ωB97M-V without VV10//ωB97X-D3(BJ) gives gaseous ZnMe(iBu) (name: isobutyl(methyl)zinc) a total dipole moment of 0.43 D. a collision-limit estimate on ωB97M-V//PBE0-D3(BJ) predicts that the gas-phase reaction SnMe2(NMe2)2 → SnMe2(NMe2) + NMe2 (remark: not checked against measurements) has an upper bound on log10(k∞/s⁻¹) at 200 °C of -8.0, an upper bound on log10(k∞/s⁻¹) at 300 °C of -3.2 and an upper bound on log10(k∞/s⁻¹) at 400 °C of 0.2. r²SCAN+rVV10 predicts that hydroxylated bixbyite In₂O₃(111) (3.4 bridging OH/nm²) after adsorption of 4.5 HCl/nm² (in-plane supercell area: 1.78 nm2) (remark: a rebuilt layer, which a real surface needn't reach) has a highest occupied energy level in the top half of the slab with respect to vacuum of -7.53 eV and an E_CBM − E_vac for the slab's top half of -5.91 eV. DFT (PBEsol) gives the vacancy-mediated jump of one Re solute atom into an adjacent vacant Nb site in columbium (space group Im-3m, #229) (hop length 2.86 Å, hop vector (0.5, 0.5, 0.5) in units of the lattice vectors a, b, c) (remark: not checked against measurements) a migration barrier of 1.44 eV. ωB97X-D3(BJ) gives the gas-phase abstraction WH2Cp2 + H → WHCp2 + H2 a Hirshfeld atomic charge of tungsten in product 1 of 0.20 e, a d(H–H) of the new bond in the second product of 0.76 Å and a Mayer bond order of the new H-H bond in the second product of 1.00. CCSD(T) with measured sublimation enthalpies and rev-vdW-DF2's formation energy of the solid predicts that the reaction 3 MoH2Cp2(g) + SiCl4(g) + 8 H2(g) → Mo3Si(s) + 3 CpH(g) + 15/2 C2H4(g) + 4 HCl(g) has a ΔH_rxn(298 K) of 1.22 eV. LAK ΔSCF on r²SCAN geometries gives a Ga atom (neighbours O at 1.88, 1.94, 2.02 and 2.05 Å; H at 1.59 Å; nearest metal Ga at 3.02 Å; 1.59 Å from the defect) at an O vacancy holding one H (charge -1; as H on metal; the missing O was bonded to 2 In and 2 Ga; nearest metals Ga at 1.8 Å, Ga at 2.3 Å, In at 2.5 Å, Zn at 3.4 Å and In at 3.5 Å) in a-InGaZnO₄ (cooling rate 270 K/ps) (remark: not checked against measurements; a learned potential made the glass; the structure isn't a minimum in HSE06; it may ionize in a larger cell; metals trap two of the electrons, and in HSE06 such forms are almost never as stable as charge +1; includes a lasting rearrangement of the glass; without the cell's charged background, about 0.2 eV higher per unit of positive charge) a ΔBE(Ga 2p) relative to the Ga mean in the defect-free film of -0.13 eV. ωB97X-D3(BJ) predicts that the gas-phase insertion TiBr4 + SiH2 → Ti(SiH2Br)Br3 has an entropy change of the reaction at 298 K and 1 bar of -136.9 J/(mol K) and a vibrational zero-point term in Δ_rH of 15.3 kJ mol⁻¹. transition-state theory on HSE06-D3(BJ)//r²SCAN+rVV10 predicts that the reaction OH* + BuSH → SBu* + H2O (BuSH = butanethiol) on a-TiO₂ slab with 4.1 surface OH per nm² (cell footprint 1.46 nm², gas pressure set to 10 Pa) (remark: r2SCAN+rVV10 missed its lab check on sticking probabilities; one patch of a glass that a learned potential made) has an Arrhenius activation energy for reaction from the adsorbed state (250 °C) of 0.35 eV, a log10 of the forward rate constant from the adsorbed state (s⁻¹) at 250 °C of 8.5 and a log10 of the reactive uptake coefficient at 250 °C of -1.0. a collision-limit estimate on ωB97M(2)//PBE0-D3(BJ) gives the gas-phase reaction Ga(triaz)3 → Ga(triaz)2 + triaz (triaz: 1,3-diisopropyltriazenido) (remark: not checked against measurements) an upper bound on log10(k∞/s⁻¹) at 200 °C of -18.2, an upper bound on log10(k∞/s⁻¹) at 300 °C of -11.1 and an upper bound on log10(k∞/s⁻¹) at 400 °C of -6.1. r²SCAN+rVV10 predicts that a freestanding 6-cation-layer (001) slab cleaved from bulk C2/m β-Ga₂O₃ (indexed with a = 12.2 Å, b = 3.0 Å, c = 5.8 Å, (2×1) slab, each surface with 2 adsorbed H₂O per 37 Å²) (remark: not checked against measurements) has an interlayer separation Δz between cation planes 1 and 2 (plane 1 at the surface, two-face average) of 2.710 Å, an interlayer separation Δz between cation planes 2 and 3 (plane 1 at the surface, two-face average) of 2.930 Å and an interlayer separation Δz between cation planes 3 and 4 (plane 1 at the surface, two-face average) of 2.712 Å. LAK on r²SCAN geometries predicts that an H atom (neighbours Ga at 1.59 Å (which has 3 O), Zn at 1.72 Å (4 O); nearest O at 2.29 and 2.48 Å) at an O vacancy holding one H (charge 0; as H on metal; the missing O was bonded to 1 Ga and 3 Zn; nearest metals Zn at 1.6 Å, Zn at 1.7 Å, Zn at 1.8 Å, Zn at 3.5 Å and Zn at 3.5 Å) in a-In–Ga–Zn–O with cation ratio In:Ga:Zn = 1:3:6 (remark: not checked against measurements; a learned potential made the glass; this form is never the stable one in HSE06) has an A_iso(¹H) of 13.9 MHz, a smallest-magnitude principal value of the ¹H hyperfine tensor of 12.4 MHz, a principal ¹H hyperfine coupling constant of intermediate magnitude of 12.7 MHz and a ¹H hyperfine coupling tensor principal component (largest in magnitude) of 16.5 MHz. DFT (r2SCAN) predicts that Hf on the C site (Hf_C) in β-carborundum (charge state +2, Hf relaxed off-center, resembling an interstitial–vacancy pair) has a minimum principal value of the onsite force-constant tensor Φ_ii of the hafnium atom of 27.1 eV/Å², an on-site force constant of Hf along the intermediate principal axis of 38.9 eV/Å² and an on-site force constant of Hf along the stiffest direction of 38.9 eV/Å². PBEsol ΔSCF on r²SCAN+rVV10 geometries predicts that a surface Ru atom (bonded to 6 Al and 4 Ru, and to Cl of the adsorbate; 0.1 Å above the adsorbate-free surface's top heavy atom; one of 2 alike) beside intact adsorbed SiMe2Cl2 on clean RuAl(110) (coverage 1.00 × 10¹⁴ cm⁻²) (remark: its lab check passed, but had no case like this; its calibration, in a metal, may not carry over; at best metastable, as a reacted form is lower) has a Ru 3d5/2 BE (vs. E_F, one-point calibration to experiment) of 278.69 eV. r²SCAN with HSE06 band edges predicts that Al on Zr's site in monoclinic ZrO2 (space group P21/c) (remark: this method missed its lab check) has a most positive thermodynamically stable charge state of 1 e and a lowest stable defect charge state of -1 e. rev-vdW-DF2 gives Ta₃B₄ (space group Immm, #71) (remark: not checked against measurements) a Δ_fG at T = 200 °C within the harmonic approximation of -0.765 eV per atom, a Δ_fG at T = 300 °C within the harmonic approximation of -0.762 eV per atom and a Δ_fG at T = 400 °C within the harmonic approximation of -0.759 eV per atom. optB88-vdW//r²SCAN+rVV10 gives the reaction Mo(C6H6)2 → Mo(C6H6)* + C6H6 on Cu₂O(100) with 5.6 bridging OH/nm² (model of native copper oxide) (1.43 nm² periodic slab model) (remark: not checked against measurements; a structure isn't fully relaxed) a ΔE_rxn (separated reactants → separated products) of 0.18 eV and an E(separated products) − E(separated reactants), with the surface annealed of -0.09 eV. r²SCAN+rVV10 predicts that CF on Ir(111) bearing a (2×2) quarter layer of O at fcc sites (molecular adsorption, coverage 0.98 nm⁻²) (remark: at best metastable, as a reacted form is lower in r2SCAN+rVV10; a bond of the surface opens) has a deformation energy of the surface of 2.60 eV, a molecular deformation energy on adsorption of 0.04 eV, an interaction energy of the deformed adsorbate and surface of -8.19 eV, a non-local dispersion part of the adsorption energy of -0.17 eV, a zero-point vibrational energy difference upon adsorption of 0.15 eV and a maximum adsorbate vibrational wavenumber (harmonic approximation) of 1450 cm^-1. r²SCAN+rVV10//rev-vdW-DF2 gives CsCl-type RuSi(110) slab with Ru/Si termination and a NH adsorbate layer (periodic surface cell of 0.97 square nanometres) (remark: not checked against measurements; the surface itself rearranges) a mean reaction energy per adsorbate for forming the adlayer from NH₃(g) and H₂(g), at 10.3 nm⁻² of -0.09 eV, a mean reaction energy per adsorbate for forming the adlayer from NH₃(g) and H₂(g), at 12.3 nm⁻² of 0.03 eV, a mean reaction energy per adsorbate for forming the adlayer from NH₃(g) and H₂(g), at 14.4 nm⁻² of 0.20 eV and a mean reaction energy per adsorbate for forming the adlayer from NH₃(g) and H₂(g), at 16.5 nm⁻² of 0.35 eV. RPBE ΔSCF on r²SCAN+rVV10 geometries predicts that a C atom (bonded to 2 H, O and C) of intact adsorbed SiMe3(OEt) on bare Mo(110) (coverage 0.89 per nm²) (remark: its lab check passed, but had no case like this) has a C 1s BE (vs. E_F, one-point calibration to experiment) of 286.52 eV. DFT (r2SCAN) predicts that wurtzite AlN:Hf with 18.8% cation-site substitution and 6.25% of cation sites vacant for charge compensation (σ = 0, monodomain, single SQS configuration, Al₃₆Hf₉N₄₈) (remark: the same calculation in r2SCAN+rVV10 missed its lab check) has a piezoelectric coefficient d33 of 17.9 pm/V, a piezoelectric coefficient d31 of -5.3 pm/V, a piezoelectric coefficient d15 of -3.0 pm/V and a clamped-film piezoelectric coefficient d33,f along c of 12.88 pm/V. hybrid DFT (HSE06) predicts that the fluorine-on-oxygen substitutional defect in amorphous indium-gallium-zinc oxide (In:Ga:Zn molar ratio of 1:2:1) (O position, pre-defect bond distances (Å): 1.88 (Ga), 2.03 (Zn), 2.12 (Zn), 2.32 (In), E_C − E_F = 0, ref. ½F₂ and ½O₂) (remark: a learned potential made the glass; not checked against measurements; one site in one model; includes a lasting rearrangement of the glass) has a defect formation energy, q = +1 of -0.59 eV and a defect formation energy, q = -1 of 0.37 eV. HSE06 ΔSCF on r²SCAN+rVV10 geometries gives a C atom (bonded to H, O and 2 C) of intact adsorbed AlMe2(OiPr) on hydroxylated α-Al₂O₃(0001) termination with 15.3 μ-OH/nm² (coverage 0.73 × 10¹⁴ cm⁻²) (remark: its lab check passed, but had no case like this) a C 1s core-electron binding energy (CEBE) from the adsorbate-free substrate's vacuum level on a scale anchored to one measured line of 290.54 eV. r²SCAN+rVV10 gives the etch step (*O)Si(CH3)3 + HCl(g) → (*O)SiCl(CH3)2 + CH4(g) (HCl replacing CH3) on tetragonal α-cristobalite SiO₂(101) slab covered by 2.4 OSi(CH3)3 and 2.4 OH per nm² (in-plane supercell area: 1.63 nm2) a zero-point correction to the activation barrier from the adsorbed state of 0.03 eV, a change in zero-point energy from the separated reactants to the transition state of 0.08 eV, a ZPE correction to E_ads before reaction of 0.05 eV and a reaction ZPE change, ΔZPE_rxn (separated products minus separated reactants) of 0.08 eV.